the orthorhombic AuCuSn2 (010) surface (space group Imm2, orthorhombic) (16.0 Å thick film) was studied in r²SCAN, where its average DOS within approximately ±0.2 eV of the Fermi level equals 0.428 states/eV per atom.

the cubic Nb (001) surface (space group Im-3m, cubic) (19.6 Å thick film) was studied in WC, where its average DOS within approximately ±0.2 eV of the Fermi level equals 1.288 states/eV per atom.

the tetragonal Al2NiRu (110) surface (space group P4/mmm, tetragonal) (4.2 Å thick film) was studied in vdW-DF-cx, where its average DOS within approximately ±0.2 eV of the Fermi level equals 0.734 states/eV per atom.

Within rev-vdW-DF2, the (100) surface of PdSn (space group Pnma) (9.1 Å film) is found to have an average DOS within approximately ±0.2 eV of the Fermi level of 0.396 states/eV per atom.